{"formula": "amorphous Si3N4 with 4.3×10¹⁴ cm⁻² NH2 and 4.3×10¹⁴ cm⁻² NH", "case": "MoO2Cl2 adsorbed on a full inhibitor layer of 2,2,6,6-tetramethyl-3,5-heptanedione (enol) (bound by Hthd + NH2* → C11H19O2* + NH3; 1.7 per nm²), 1.16 nm² cell", "xc": "transition-state theory on optB88-vdW//r2SCAN+rVV10", "remark": "not checked against measurements; one patch of a glass that a learned potential made; the slab has a lower form; with estimated vibrations", "log10[k_des,mol (s⁻¹)] at 250 °C": 12.8}
{"formula": "clean Cu(111)", "case": "trichloro(cyclopentadienyl)hafnium adsorbed on a full inhibitor layer of aniline (bound by aniline → C6H6N* + ½ H2; 5.4 per nm²), less one molecule per cell,, 1.48 nm² cell", "xc": "transition-state theory on r2SCAN+rVV10", "remark": "not checked against measurements; with estimated vibrations", "log10[k_des,mol (s⁻¹)] at 150 °C": 12.5}